DFT results

We ran rev-vdW-DF2 on CuNb3 (Cmmm, orthorhombic) (lattice fixed to that of Nb3Pd) and found that its electronic DOS in a window of about ±0.2 eV centered on the Fermi energy is 0.865 states/eV per atom and its Fermi-surface average of v_F is 4.115 10⁵ m/s.